DFT results

Compound, Space group, Theory, Result
RbTaSI4, "C2, #5", r2SCAN+D3(BJ), cell volume per atom 37 A^3/atom
ordered Ba0.5Sr0.5Au, "P4/mmm, #123", MS-B86bl, E_form -0.7 eV atom⁻¹
ordered Na0.75Li1.25S, "Pm, #6", DFT-HSE06, frequency of the highest optical mode at Γ in the computed cell 487.1 cm⁻¹
ScPtPd2, "P4/mmm, #123", DFT-HSE06, density of electronic states g(E) within roughly 0.2 eV on either side of the Fermi level 0.449 states/eV per atom; average electron speed at the Fermi level 5.337 10⁵ m/s; VRH shear modulus G 73.02 GPa; VRH-averaged elastic modulus E 191.8 GPa; elastic tensor component C11 234.8 GPa; elastic tensor component C12 155.9 GPa
ordered PbS0.5Se0.5, "R-3m, #166", DFT (LDA), E_form -0.6 eV atom⁻¹
WPtAu, "P4/nmm, #129", DFT-PBEsol, elastic tensor component C33 315.1 GPa; elastic tensor component C44 52.87 GPa; Poisson's ratio from the Hill-averaged bulk and shear moduli 0.373; longitudinal acoustic velocity (polycrystalline average) 4.069 km/s; S-wave velocity of the polycrystalline material 1.833 km/s; θD^el 245.0 K
AlGaSe5, I-4, AM05, cell volume per atom 25 A^3/atom
TlGa4AlP6, "P3m1, #156", DFT-HSE06, E_form -0.4 eV atom⁻¹